When a near-interface V_O at Si(001)/SiO2, interface model 2 (1.4 Å into the Si from interface 1, total charge 0, reaction: Si-Si + H2O → Si-OH + H-Si) is calculated with HSE06 + transition-state theory with a kT/h prefactor (remark: one path at one site in one model; may include a change elsewhere in the stack; not checked against measurements), the log10 kf (kf in s⁻¹, ZPE-corrected) at 125 °C is -3.0, the log10 kf (kf in s⁻¹, ZPE-corrected) at 400 °C is 3.7, the log10 of the ZPE-corrected reverse rate constant in s⁻¹ at 125 °C is -3.9 and the log10 of the ZPE-corrected reverse rate constant in s⁻¹ at 400 °C is 3.2.
When a Si dangling bond (backed by two O and one Si) near the interface of SiO2 on Si0.75Ge0.25(110) strained to Si (1.4 Å into the amorphous SiO2 from interface 1, total charge 0, reaction: Si-H + H′2 → Si-H′ + HH′) is calculated with r²SCAN+rVV10 + transition-state theory with a kT/h prefactor (remark: one path at one site in one model; the same calculation in HSE06 missed its lab check), the log10 kf (kf in s⁻¹, ZPE-corrected) at 125 °C is -10.9, the log10 kf (kf in s⁻¹, ZPE-corrected) at 400 °C is -0.9, the log10 of the ZPE-corrected reverse rate constant in s⁻¹ at 125 °C is -17.1 and the log10 of the ZPE-corrected reverse rate constant in s⁻¹ at 400 °C is -4.6.
When an O vacancy near the interface of Al2O3 on Si(001) (0.2 Å into the amorphous Al2O3 from interface 1, the upper (001) face of Si against Al2O3, total charge 0, reaction: among the atoms of the O vacancy + H2, a step that breaks Si-Si, Al-O, O-Al, O-Al and H-H and forms Si-H, Si-H, Si-H and Al-H) is calculated with RPBE + transition-state theory with a kT/h prefactor (remark: one path at one site in one model; a more direct path may be much lower; not checked against measurements), the log10 kf (kf in s⁻¹, ZPE-corrected) at 125 °C is -8.1, the log10 kf (kf in s⁻¹, ZPE-corrected) at 400 °C is 0.7, the log10 of the ZPE-corrected reverse rate constant in s⁻¹ at 125 °C is 0.4 and the log10 of the ZPE-corrected reverse rate constant in s⁻¹ at 400 °C is 5.7.
We ran HSE06 + transition-state theory with a kT/h prefactor on an As_2O≡Ga• centre near the interface of Al2O3 on Ga-terminated GaAs(001) (0.8 Å into the GaAs from interface 1, the upper cation-terminated (001) face of GaAs against Al2O3, total charge 0, reaction: Ga• + H2O → Ga-OH + H) (remark: one path at one site in one model; the released atom ends up bonded, not free; an end point may not be fully relaxed; more than one step, with one saddle converged; not checked against measurements) and found that its log10 kf (kf in s⁻¹, ZPE-corrected) at 125 °C is 4.4 and its log10 kf (kf in s⁻¹, ZPE-corrected) at 400 °C is 8.1.
We ran RPBE + transition-state theory with a kT/h prefactor on intact Ga–O bond near the amorphous HfO2/amorphous InGa3Zn2O8 interface (1.6 Å into the amorphous InGa3Zn2O8 from interface 2, total charge 0, reaction: Ga-O + H2O → Ga-OH + H-O) (remark: one path at one site in one model; not checked against measurements) and found that its log10 kf (kf in s⁻¹, ZPE-corrected) at 125 °C is -19.5, its log10 kf (kf in s⁻¹, ZPE-corrected) at 400 °C is -6.0, its log10 of the ZPE-corrected reverse rate constant in s⁻¹ at 125 °C is -18.9 and its log10 of the ZPE-corrected reverse rate constant in s⁻¹ at 400 °C is -5.7.
When an O vacancy near the monoclinic-HfO2(001)/amorphous-SiO2 interface (6.0 Å into the amorphous SiO2 from interface 1, total charge 0, reaction: Si-Si + H2 → Si-H + H-Si) is calculated with HSE06 + transition-state theory with a kT/h prefactor (remark: one path at one site in one model; an end point may not be fully relaxed; the path dips below its start; the reactants have a lower arrangement; not checked against measurements), the log10 kf (kf in s⁻¹, ZPE-corrected) at 125 °C is -19.1 and the log10 kf (kf in s⁻¹, ZPE-corrected) at 400 °C is -5.8.
When an N dangling bond (backed by two Si and one Ga) near the interface of Si3N4 on the polar faces of Al0.25Ga0.75N (1.4 Å into the amorphous Si3N4 from interface 1, the metal face, (0001), of Al0.25Ga0.75N against Si3N4, total charge 0, reaction: N• + H2 → N-H + H) is calculated with HISS + transition-state theory with a kT/h prefactor (remark: one path at one site in one model; the dangling bond's spin starts on another atom; an end point may not be fully relaxed; not checked against measurements), the log10 kf (kf in s⁻¹, ZPE-corrected) at 125 °C is 4.4, the log10 kf (kf in s⁻¹, ZPE-corrected) at 400 °C is 8.1, the log10 of the ZPE-corrected reverse rate constant in s⁻¹ at 125 °C is 4.2 and the log10 of the ZPE-corrected reverse rate constant in s⁻¹ at 400 °C is 8.0.
When a threefold-coordinated Si with two C and one N neighbours and an unpaired dangling bond, near the nitrided SiO2/4H-SiC(11-20) interface (0.6 Å into the 4H-SiC from interface 1, total charge 0, reaction: Si-H + NH3 → Si-NH2 + H2) is calculated with HSE06 + transition-state theory with a kT/h prefactor (remark: one path at one site in one model; a lower spin state wasn't relaxed; not checked against measurements), the log10 kf (kf in s⁻¹, ZPE-corrected) at 125 °C is -32.8, the log10 kf (kf in s⁻¹, ZPE-corrected) at 400 °C is -13.9, the log10 of the ZPE-corrected reverse rate constant in s⁻¹ at 125 °C is -43.1 and the log10 of the ZPE-corrected reverse rate constant in s⁻¹ at 400 °C is -20.0.
We ran r²SCAN + transition-state theory with a kT/h prefactor on oxygen vacancy near the a-SiO2/a-InGaZnO4 interface (2.2 Å into the amorphous InGaZnO4 from interface 2, total charge +1, reaction: H in the O vacancy → the vacancy + H on a nearby anion) (remark: one path at one site in one model; not checked against measurements) and found that its log10 kf (kf in s⁻¹, ZPE-corrected) at 125 °C is -1.5 and its log10 kf (kf in s⁻¹, ZPE-corrected) at 400 °C is 4.6.
When a regular O atom near the interface of amorphous Al2O3 on amorphous InGa3Zn2O8 (6.3 Å into the amorphous InGa3Zn2O8 from interface 1, total charge +1, reaction: O-H → H on another O, sought towards the channel's middle) is calculated with HISS + transition-state theory with a kT/h prefactor (remark: one path at one site in one model; not checked against measurements), the log10 kf (kf in s⁻¹, ZPE-corrected) at 125 °C is 4.1, the log10 kf (kf in s⁻¹, ZPE-corrected) at 400 °C is 7.9, the log10 of the ZPE-corrected reverse rate constant in s⁻¹ at 125 °C is 5.4 and the log10 of the ZPE-corrected reverse rate constant in s⁻¹ at 400 °C is 8.7.
When a gallium dangling bond back-bonded to three nitrogen atoms near the interface of Al2O3 with the (0001) surface of Al0.25Ga0.75N (0.9 Å into the Al0.25Ga0.75N from interface 1, the Ga face, (0001), of Al0.25Ga0.75N against Al2O3, total charge 0, reaction: Ga• + H2 → Ga-H + H) is calculated with RPBE + transition-state theory with a kT/h prefactor (remark: one path at one site in one model; not checked against measurements), the log10 kf (kf in s⁻¹, ZPE-corrected) at 125 °C is 6.1 and the log10 kf (kf in s⁻¹, ZPE-corrected) at 400 °C is 9.1.
When an O vacancy near the interface of amorphous Al2O3 on the (001) surface of bixbyite In2O3 (5.2 Å into the amorphous Al2O3 from interface 1, total charge 0, reaction: the O vacancy + H2 → 2 H on its cations) is calculated with r²SCAN+rVV10 + transition-state theory with a kT/h prefactor (remark: one path at one site in one model; not checked against measurements), the log10 kf (kf in s⁻¹, ZPE-corrected) at 125 °C is 2.9, the log10 kf (kf in s⁻¹, ZPE-corrected) at 400 °C is 7.2, the log10 of the ZPE-corrected reverse rate constant in s⁻¹ at 125 °C is -15.8 and the log10 of the ZPE-corrected reverse rate constant in s⁻¹ at 400 °C is -3.8.
We ran HISS + transition-state theory with a kT/h prefactor on oxygen vacancy near the a-HfO2/a-In3GaZn2O8 interface (0.1 Å into the amorphous HfO2 from interface 1, total charge +2, reaction: H in the O vacancy + H on a nearby anion → the vacancy + H2) (remark: one path at one site in one model; not checked against measurements) and found that its log10 kf (kf in s⁻¹, ZPE-corrected) at 125 °C is 6.5 and its log10 kf (kf in s⁻¹, ZPE-corrected) at 400 °C is 9.3.
When a regular Al-O bond near the interface of Al2O3 on cation-terminated In0.5Ga0.5As(001) (1.3 Å into the amorphous Al2O3 from interface 1, the upper cation-terminated (001) face of In0.5Ga0.5As against Al2O3, total charge 0, reaction: among the atoms of Al-O + H2, a step that breaks Ga-O, O-Al, O-Al and H-H and forms Ga-H, In-O and O-H) is calculated with r²SCAN + transition-state theory with a kT/h prefactor (remark: one path at one site in one model; a more direct path may be much lower; the start differs between HSE06 and r2SCAN; not checked against measurements), the log10 kf (kf in s⁻¹, ZPE-corrected) at 125 °C is -10.8 and the log10 kf (kf in s⁻¹, ZPE-corrected) at 400 °C is -0.9.
We ran r²SCAN + transition-state theory with a kT/h prefactor on a silicon dangling bond back-bonded to three silicon atoms near the interface of HfO2 with Si(001) (0.7 Å into the Si from interface 2, the lower (001) face of Si against HfO2, total charge 0, reaction: Si-H → bare Si + H in a nearby bond) (remark: one path at one site in one model; the same calculation in HSE06 missed its lab check) and found that its log10 kf (kf in s⁻¹, ZPE-corrected) at 125 °C is -9.6 and its log10 kf (kf in s⁻¹, ZPE-corrected) at 400 °C is -0.2.
When oxygen vacancy near the a-Al2O3/a-In3GaZn2O8 interface (2.4 Å into the amorphous In3GaZn2O8 from interface 2, total charge 0, reaction: the O vacancy + H2 → 2 H on its cations) is calculated with r²SCAN + transition-state theory with a kT/h prefactor (remark: one path at one site in one model; not checked against measurements), the log10 kf (kf in s⁻¹, ZPE-corrected) at 125 °C is -2.7, the log10 kf (kf in s⁻¹, ZPE-corrected) at 400 °C is 3.9, the log10 of the ZPE-corrected reverse rate constant in s⁻¹ at 125 °C is 2.8 and the log10 of the ZPE-corrected reverse rate constant in s⁻¹ at 400 °C is 7.1.
We ran r²SCAN + transition-state theory with a kT/h prefactor on an In dangling-bond defect (two In–P back bonds, one In–O) in the interfacial region of Al2O3 on In-terminated InP(001) (0.4 Å into the InP from interface 2, the lower cation-terminated (001) face of InP against Al2O3, total charge 0, reaction: In-H → bare In + H in a nearby bond) (remark: one path at one site in one model; the bonds that change differ from those named; not checked against measurements) and found that its log10 kf (kf in s⁻¹, ZPE-corrected) at 125 °C is -1.7 and its log10 kf (kf in s⁻¹, ZPE-corrected) at 400 °C is 4.5.
We ran LC-ωPBE + transition-state theory with a kT/h prefactor on a Si dangling bond (backed by three Si) near the interface of HfO2/SiO2 on Si(001) (model 2) (0.6 Å into the Si from interface 1, the upper (001) face of Si against SiO2, total charge 0, reaction: Si• + H2 → Si-H + H) (remark: one path at one site in one model; the same calculation in HSE06 missed its lab check) and found that its log10 kf (kf in s⁻¹, ZPE-corrected) at 125 °C is 0.9 and its log10 kf (kf in s⁻¹, ZPE-corrected) at 400 °C is 6.0.
We ran r²SCAN + transition-state theory with a kT/h prefactor on intact Al–O bond near the amorphous ZrO2/amorphous Al2O3 interface (1.0 Å into the amorphous Al2O3 from interface 1, total charge 0, reaction: among the atoms of Al-O + HF, a step that breaks Zr-F, Zr-F, O-Al, O-H and Al-O and forms O-H, Al-F and Al-F) (remark: one path at one site in one model; a more direct path may be much lower; an end point may not be fully relaxed; not checked against measurements) and found that its log10 kf (kf in s⁻¹, ZPE-corrected) at 125 °C is -5.3, its log10 kf (kf in s⁻¹, ZPE-corrected) at 400 °C is 2.4, its log10 of the ZPE-corrected reverse rate constant in s⁻¹ at 125 °C is -7.3 and its log10 of the ZPE-corrected reverse rate constant in s⁻¹ at 400 °C is 1.2.
We ran HSE06 + transition-state theory with a kT/h prefactor on a regular O atom near the interface of amorphous HfO2 on amorphous In2O3 (0.5 Å into the amorphous In2O3 from interface 2, total charge +1, reaction: O-H → H on another O, sought towards the channel's middle) (remark: one path at one site in one model; not checked against measurements) and found that its log10 kf (kf in s⁻¹, ZPE-corrected) at 125 °C is 9.5 and its log10 kf (kf in s⁻¹, ZPE-corrected) at 400 °C is 11.1.
We ran RPBE + transition-state theory with a kT/h prefactor on a Si dangling bond (backed by two N and one O) near the interface of Si2N2O on Si(001) (3.5 Å into the amorphous Si2N2O from interface 1, total charge 0, reaction: Si-H + H2O → Si-OH + H2) (remark: one path at one site in one model; not checked against measurements) and found that its log10 kf (kf in s⁻¹, ZPE-corrected) at 125 °C is -4.7, its log10 kf (kf in s⁻¹, ZPE-corrected) at 400 °C is 2.7, its log10 of the ZPE-corrected reverse rate constant in s⁻¹ at 125 °C is -6.6 and its log10 of the ZPE-corrected reverse rate constant in s⁻¹ at 400 °C is 1.6.
We ran HISS + transition-state theory with a kT/h prefactor on an ordinary bond between two Ge atoms close to where nitrided GeO2 meets the (001) face of germanium (1.1 Å into the Ge from interface 2, total charge 0, reaction: among the atoms of Ge-Ge + HF, a step that breaks Ge-Ge and F-H and forms Ge-H, Ge-H and Ge-F) (remark: one path at one site in one model; a more direct path may be much lower; not checked against measurements) and found that its log10 kf (kf in s⁻¹, ZPE-corrected) at 125 °C is -11.3, its log10 kf (kf in s⁻¹, ZPE-corrected) at 400 °C is -1.2, its log10 of the ZPE-corrected reverse rate constant in s⁻¹ at 125 °C is -2.4 and its log10 of the ZPE-corrected reverse rate constant in s⁻¹ at 400 °C is 4.1.
We ran HISS + transition-state theory with a kT/h prefactor on oxygen vacancy near the a-HfO2/a-InGaZnO4 interface (1.5 Å into the amorphous HfO2 from interface 2, total charge +2, reaction: among the atoms of H in the O vacancy + H on a nearby anion, a step that breaks Hf-O, Hf-O, Hf-O and O-H and forms Hf-O, Hf-O and O-H) (remark: one path at one site in one model; a more direct path may be much lower; not checked against measurements) and found that its log10 kf (kf in s⁻¹, ZPE-corrected) at 125 °C is -6.7, its log10 kf (kf in s⁻¹, ZPE-corrected) at 400 °C is 1.6, its log10 of the ZPE-corrected reverse rate constant in s⁻¹ at 125 °C is -6.8 and its log10 of the ZPE-corrected reverse rate constant in s⁻¹ at 400 °C is 1.5.
When a near-interface Si dangling bond backed by three N, Si3N4 on the polar faces of GaN (1.0 Å into the amorphous Si3N4 from interface 2, the N face, (000-1), of GaN against Si3N4, total charge 0, reaction: Si-H + H2O → Si-OH + H2) is calculated with RPBE + transition-state theory with a kT/h prefactor (remark: one path at one site in one model; not checked against measurements), the log10 kf (kf in s⁻¹, ZPE-corrected) at 125 °C is -6.9, the log10 kf (kf in s⁻¹, ZPE-corrected) at 400 °C is 1.4, the log10 of the ZPE-corrected reverse rate constant in s⁻¹ at 125 °C is -4.0 and the log10 of the ZPE-corrected reverse rate constant in s⁻¹ at 400 °C is 3.2.
We ran RPBE + transition-state theory with a kT/h prefactor on intact In–O bond near the amorphous Al2O3/amorphous InGaZn4O7 interface (2.0 Å into the amorphous InGaZn4O7 from interface 2, total charge 0, reaction: In-O + H2O → In-OH + H-O) (remark: one path at one site in one model; more than one step, with one saddle converged; not checked against measurements) and found that its log10 kf (kf in s⁻¹, ZPE-corrected) at 125 °C is 0.5, its log10 kf (kf in s⁻¹, ZPE-corrected) at 400 °C is 5.8, its log10 of the ZPE-corrected reverse rate constant in s⁻¹ at 125 °C is 6.3 and its log10 of the ZPE-corrected reverse rate constant in s⁻¹ at 400 °C is 9.2.
We ran HISS + transition-state theory with a kT/h prefactor on an O vacancy near the interface of amorphous HfO2 on amorphous InGaZn4O7 (2.7 Å into the amorphous InGaZn4O7 from interface 1, total charge +1, reaction: H in the O vacancy → the vacancy + H on a nearby anion) (remark: one path at one site in one model; the reactants have a lower arrangement; not checked against measurements) and found that its log10 kf (kf in s⁻¹, ZPE-corrected) at 125 °C is -5.0 and its log10 kf (kf in s⁻¹, ZPE-corrected) at 400 °C is 2.6.
When an O vacancy near the interface of orthorhombic Hf0.5Zr0.5O2(100) on amorphous SiO2 (5.0 Å into the amorphous SiO2 from interface 1, total charge 0, reaction: Si-Si + H2 → Si-H + H-Si) is calculated with r²SCAN + transition-state theory with a kT/h prefactor (remark: one path at one site in one model; may include a change elsewhere in the stack; not checked against measurements), the log10 kf (kf in s⁻¹, ZPE-corrected) at 125 °C is -13.2, the log10 kf (kf in s⁻¹, ZPE-corrected) at 400 °C is -2.3, the log10 of the ZPE-corrected reverse rate constant in s⁻¹ at 125 °C is -21.8 and the log10 of the ZPE-corrected reverse rate constant in s⁻¹ at 400 °C is -7.4.
We ran RPBE + transition-state theory with a kT/h prefactor on a gallium dangling bond back-bonded to three arsenic atoms near the interface of HfO2 with the (110) surface of GaAs (1.0 Å into the GaAs from interface 1, the upper (110) face of GaAs against HfO2, total charge 0, reaction: Ga• + H2 → Ga-H + H) (remark: one path at one site in one model; the H2 is bound to the site; the released atom ends up bonded, not free; not checked against measurements) and found that its log10 kf (kf in s⁻¹, ZPE-corrected) at 125 °C is 5.3 and its log10 kf (kf in s⁻¹, ZPE-corrected) at 400 °C is 8.7.
When three-coordinated Ge defect (2 × Ge, 1 × O neighbors) near the interface of Ge(001) with Al2O3 (0.9 Å into the Ge from interface 1, the upper (001) face of Ge against Al2O3, total charge +1, reaction: Ge-H + H on an anion → bare Ge + H2) is calculated with r²SCAN + transition-state theory with a kT/h prefactor (remark: one path at one site in one model; not checked against measurements), the log10 kf (kf in s⁻¹, ZPE-corrected) at 125 °C is -6.2 and the log10 kf (kf in s⁻¹, ZPE-corrected) at 400 °C is 1.8.
When an O vacancy near the interface of amorphous HfO2 on monolayer WSe2 (2.0 Å into the amorphous HfO2 from interface 1, total charge +2, reaction: H in the O vacancy + H on a nearby anion → the vacancy + H2) is calculated with r²SCAN+rVV10 + transition-state theory with a kT/h prefactor (remark: one path at one site in one model; the reactants have a lower arrangement; not checked against measurements), the log10 kf (kf in s⁻¹, ZPE-corrected) at 125 °C is 2.8 and the log10 kf (kf in s⁻¹, ZPE-corrected) at 400 °C is 7.2.
We ran HSE06 + transition-state theory with a kT/h prefactor on oxygen vacancy near the a-Al2O3/a-InGaZnO4 interface (2.0 Å into the amorphous Al2O3 from interface 2, total charge +1, reaction: H in the O vacancy → the vacancy + H on a nearby anion) (remark: one path at one site in one model; an end point may not be fully relaxed; not checked against measurements) and found that its log10 kf (kf in s⁻¹, ZPE-corrected) at 125 °C is -20.6, its log10 kf (kf in s⁻¹, ZPE-corrected) at 400 °C is -6.7, its log10 of the ZPE-corrected reverse rate constant in s⁻¹ at 125 °C is 7.6 and its log10 of the ZPE-corrected reverse rate constant in s⁻¹ at 400 °C is 10.0.
We ran HISS + transition-state theory with a kT/h prefactor on a Si dangling bond (backed by two Ge and one O) near the interface of HfO2/SiO2 on Si0.75Ge0.25(001) strained to Si (0.4 Å into the Si0.75Ge0.25 from interface 4, the lower (001) face of Si0.75Ge0.25 against SiO2, total charge 0, reaction: Si-H → bare Si + H in a nearby bond) (remark: one path at one site in one model; the bonds that change differ from those named; the same calculation in HSE06 missed its lab check) and found that its log10 kf (kf in s⁻¹, ZPE-corrected) at 125 °C is -26.6, its log10 kf (kf in s⁻¹, ZPE-corrected) at 400 °C is -10.2, its log10 of the ZPE-corrected reverse rate constant in s⁻¹ at 125 °C is -2.8 and its log10 of the ZPE-corrected reverse rate constant in s⁻¹ at 400 °C is 3.8.